Calculated properties

Calculations on Y6Ir4AgAu (I4/mmm) with r2SCAN yield a density of electronic states g(E) within roughly 0.4 eV on either side of the Fermi level of 0.544 states/eV per atom. With r2SCAN, we obtain for SnBa₄Ge₃O₁₂ (P1, No. 1) (-2% (001) biaxial strain) an average electron effective mass of 0.55 mₑ. Calculations on W₅Ta₄ (C2/m, No. 12) (lattice fixed to that of V₄W₅) with r2SCAN yield a density of electronic states g(E) within roughly 0.2 eV on either side of the Fermi level of 0.437 states/eV per atom. Calculations on RuTiBaO₆ (P3̄1c, No. 163) with r2SCAN yield a V/N of 15 A^3/atom.